r2SCAN+SOC run on ZrHf2C2 (R-3m), B_C defect, site fraction 1/14 finished: density of states within about 0.4 eV of the Fermi level = 0.466 states/eV per atom
r²SCAN run on ZnBaCl4 (Pbcn), neutral v_Ba defect, pure-element reservoirs, 24-atom supercell finished: formation energy = 11.2 eV